compound  space group  case  theory  remark  result
thionyl fluoride  P2$_{1}$/c, No. 14  -  r²SCAN  -  electronic contribution to the dielectric constant from r2SCAN 2.14
intermetallic TiPt$_{7}$ (001) surface  I4/mmm, No. 139  sites: 1  RPA, on RPBE's structures  -  adsorption energy of OH in the random phase approximation 0.11 eV
Be$_{7}$Cd$_{8}$ZnSi$_{16}$As$_{32}$ (121) surface  I$\bar{4}$, No. 82  -  r²SCAN  may be polar  surface energy 0.8 J m⁻²
Co13Pd2  P-1  -  r²SCAN  -  elastic shear modulus 81 GPa; modulus of elasticity in tension 214 GPa
zinc tin tantalum nitride (Zn$_{15}$SnTa$_{8}$N$_{24}$)  P1, No. 1  -  HSEsol  -  net magnetic moment μ 0.0 Bohr magnetons per atom
PtSi$_{7}$O$_{16}$  C2, No. 5  -  r²SCAN  -  mean atomic volume 15 Å3/atom
BaMg26Se27  Fm-3m  (210) surface  r²SCAN  perhaps lowered by a distortion  surface energy 0.5 J m⁻²
Cs$_{2}$Gd$_{6}$N$_{2}$Te$_{7}$  C2/m, No. 12  -  r²SCAN+rVV10  -  elongation of the equilibrium crystal habit 1.39; flatness of the minimum-surface-energy crystal shape 1.26; proportion of the equilibrium particle surface occupied by the dominant facet type 30 %; Wulff-shape surface energy Σγ_hkl A$_{hkl}$/ΣA_hkl 0.43 J m⁻²; formation energy of a 5 nm nanoparticle -1.604 eV atom⁻¹; particle sphericity from the Wulff construction 0.87